We ran hybrid DFT (HSE06) on SnTi<sub>2</sub>CaO<sub>6</sub> in Amm2 and found that its enthalpy of formation is -2.8 eV per atom.

We ran DFT (r2SCAN) on Tm3Sb5O12 in I-43m and found that its enthalpy of formation is -2.5 eV per atom.

We ran DFT (r2SCAN) on Sn<sub>7</sub>Cu<sub>2</sub>Sr<sub>3</sub> in Cmmm and found that its enthalpy of formation is -0.4 eV per atom.

We ran DFT (r2SCAN) on Rh<sub>2</sub>V<sub>3</sub> in I4/mmm and found that its enthalpy of formation is -0.3 eV per atom.

When Sc2Zr5O13 in R3 is calculated with DFT (r2SCAN), the enthalpy of formation is -3.7 eV per atom.

When Rh<sub>5</sub>Ru<sub>4</sub> in R-3m is calculated with DFT (r2SCAN), the enthalpy of formation is 0.0 eV per atom.

When Ba2TaS4 in I4/mmm is calculated with r2SCAN+rVV10, the enthalpy of formation is -1.9 eV per atom.

We ran hybrid DFT (HSE06) on TiAgLaO<sub>4</sub> in P4/nmm and found that its enthalpy of formation is -2.7 eV per atom.

When ZnMn<sub>3</sub>C in Pm-3m is calculated with DFT (r2SCAN), the enthalpy of formation is -0.1 eV per atom.

When TbNbRu2 in P4/mmm is calculated with DFT (r2SCAN), the enthalpy of formation is -0.4 eV per atom.

When PrRbTe<sub>4</sub> in P4/nbm is calculated with DFT (r2SCAN), the enthalpy of formation is -1.2 eV per atom.

We ran r2SCAN+rVV10 on Al<sub>2</sub>SiTe in I-42d and found that its enthalpy of formation is -0.2 eV per atom.

When BiLi<sub>3</sub>O<sub>4</sub> in Pnma is calculated with DFT (r2SCAN), the enthalpy of formation is -1.6 eV per atom.

When Cu<sub>3</sub>PtY<sub>4</sub> in Pmm2 is calculated with DFT (r2SCAN), the enthalpy of formation is -0.5 eV per atom.

When BiYO<sub>4</sub> in P2<sub>1</sub>/c is calculated with r2SCANh, the enthalpy of formation is -2.2 eV per atom.

We ran DFT (r2SCAN) on SnNb in P6<sub>3</sub>/mmc and found that its enthalpy of formation is 0.2 eV per atom.